formula	symmetry	case	method	remark	result	measured
TiTaSi₂	Cmmm	-	revPBE	-	density of states within about 0.2 eV of the Fermi energy 0.539 states/eV per atom	-
FeB-type TiSi	Pnma	-	GGA-PBE	-	density of states within about 0.2 eV of the Fermi energy 0.315 states/eV per atom	-
MnCo	P-6m2	-	WC	-	density of states within about 0.2 eV of the Fermi energy 1.291 states/eV per atom; Fermi velocity averaged over the Fermi surface 3.166 10⁵ m/s	-
Fe₃SSe₂	P3m1	two-dimensional structure, 1-layer	LDA	doubtful	density of states within about 0.2 eV of the Fermi energy 1.203 states/eV per atom; maximum local spin moment 2.232 Bohr magnetons	-
VPt3	Pm-3m	(111) surface, 4.5 Å film	GGA-PBEsol	-	density of states within about 0.2 eV of the Fermi energy 0.994 states/eV per atom; spin polarisation near the Fermi level 11.30 %; maximum local spin moment 0.139 Bohr magnetons	-
Sb	-	(11-20)-oriented film, thickness t ≈ 11 Å	GGA-PBEsol	doubtful	density of states within about 0.2 eV of the Fermi energy 0.140 states/eV per atom	-
Co	-	(001) film, about 14 Å thick	GGA-PBEsol	-	density of states within about 0.2 eV of the Fermi energy 1.143 states/eV per atom; spin polarisation near the Fermi level -73.39 %; maximum local spin moment 1.840 Bohr magnetons	-
FeCo (11-20) surface	R-3m	7.5 Å slab	GGA-PBEsol	doubtful	density of states within about 0.2 eV of the Fermi energy 1.152 states/eV per atom; spin polarisation near the Fermi level -66.70 %	-
AlNi	P6/mmm	-	LDA	-	density of states within about 0.2 eV of the Fermi energy 0.373 states/eV per atom	-
CsCl-type RuSi	Pm-3m	(110) surface, 12.4 Å film	RPBE	-	density of states within about 0.2 eV of the Fermi energy 0.279 states/eV per atom	-
Ta₂Be (101) surface	I4/mcm	5.7 Å slab	GGA-PBEsol	-	density of states within about 0.2 eV of the Fermi energy 1.145 states/eV per atom	-
Ni₂CoSi₆ (10-10) surface	P-3m1	6.6 Å slab	r²SCAN	-	density of states within about 0.2 eV of the Fermi energy 0.494 states/eV per atom	-
ordered Al₀.₇₅In₀.₂₅ (100) surface	I4/mmm	6.3 Å slab	r²SCAN	-	density of states within about 0.2 eV of the Fermi energy 0.449 states/eV per atom	-
fluorite-type CoSi₂ (111) surface	-	9.3 Å slab	GGA-PBE	-	density of states within about 0.2 eV of the Fermi energy 0.679 states/eV per atom	-
L10 NiFe	P4/mmm	-	rVV10	-	density of states within about 0.2 eV of the Fermi energy 0.654 states/eV per atom; Fermi velocity averaged over the Fermi surface 4.477 10⁵ m/s; spin polarisation near the Fermi level -37.27 %; maximum local spin moment 2.586 Bohr magnetons	Fe0.5Ni0.5 (alloy, Fm-3m): ordered moment = 2.6 μB (for Fe, neutron diffraction and magnetometry)
WNbCN (11-20) surface	P3m1	4.4 Å slab	GGA-PBE	-	density of states within about 0.2 eV of the Fermi energy 0.841 states/eV per atom	-
PtAu	R-3m	(10-10) surface, 6.6 Å film	LDA (VWN)	doubtful	density of states within about 0.2 eV of the Fermi energy 0.893 states/eV per atom	-
VTa₂N₃ (10-11) surface	P-62m	7.2 Å slab	LDA	-	density of states within about 0.2 eV of the Fermi energy 0.518 states/eV per atom	-
MnNi2Ge2	Cmcm	(001) surface, 14.4 Å film	LDA	doubtful	density of states within about 0.2 eV of the Fermi energy 1.448 states/eV per atom	-
In₂Cu (010) surface	C2/m	8.6 Å slab	GGA-PBEsol	doubtful	density of states within about 0.2 eV of the Fermi energy 0.517 states/eV per atom	-
TiCo (110) surface	Pm-3m	12.5 Å slab	RPBE	-	density of states within about 0.2 eV of the Fermi energy 0.796 states/eV per atom	-
CoNiAl2	P4/mmm	(110) surface, 8.2 Å film	GGA-PBE	-	density of states within about 0.2 eV of the Fermi energy 0.534 states/eV per atom; spin polarisation near the Fermi level 8.44 %; maximum local spin moment 0.361 Bohr magnetons	-
Ti2GaAl	Pmmm	(110) surface, 6.9 Å film	LDA	-	density of states within about 0.2 eV of the Fermi energy 1.206 states/eV per atom	-
In₄CuAg (100) surface	I422	10.2 Å slab	r²SCAN	-	density of states within about 0.2 eV of the Fermi energy 0.415 states/eV per atom	-
NbPt2Al3	Pmc21	(110) surface, 7.4 Å film	GGA-PBE	-	density of states within about 0.2 eV of the Fermi energy 0.526 states/eV per atom	-
NiCoAsI	P3m1	two-dimensional structure, 2L	rev-vdW-DF2	-	density of states within about 0.2 eV of the Fermi energy 0.879 states/eV per atom	-
TaC	-	(110)-oriented film, thickness t ≈ 8 Å	r²SCAN	doubtful	density of states within about 0.2 eV of the Fermi energy 0.383 states/eV per atom	-
VWNb₂O₈ (010) surface	Cmm2	3.4 Å slab	revPBE	not the ground state	density of states within about 0.2 eV of the Fermi energy 0.345 states/eV per atom; spin polarisation near the Fermi level 35.55 %; maximum local spin moment 2.513 Bohr magnetons	-
Al₄PBi₂Sb	P3m1	-	r²SCAN	-	density of states within about 0.2 eV of the Fermi energy 0.031 states/eV per atom	-
rhombohedral Bi (11-20) surface	R-3m	13.6 Å slab	GGA-PBEsol	-	density of states within about 0.2 eV of the Fermi energy 0.312 states/eV per atom	-
NbC (110) surface	F-43m	5.1 Å slab	GGA-PBEsol	-	density of states within about 0.2 eV of the Fermi energy 0.580 states/eV per atom	-
VO₂(R)	-	(100) facet, 9.2 Å slab	GGA-PBE	-	density of states within about 0.2 eV of the Fermi energy 0.406 states/eV per atom; spin polarisation near the Fermi level 97.96 %; maximum local spin moment 1.376 Bohr magnetons	-